DFT results

SnO₂ (P42/mnm) at a substitutional Zr doping level of 5.7×10²⁰/cm³ (2.08% of Sn positions), periodic array of neutral dopants, at the undoped r2SCAN lattice, no spin-orbit coupling by TASK on r2SCAN geometries (remark: not checked against measurements) → mean energy of the second-lowest Zr d level in the conduction band (above the valence band edge) 6.22 eV, bottom of the second-lowest Zr d level in the conduction band (above the valence band edge) 5.76 eV, top of the second-lowest Zr d level in the conduction band (above the valence band edge) 6.41 eV, filling of the second-lowest Zr d level in the conduction band 0.0 %, share on Zr of the second-lowest Zr d level in the conduction band 56 %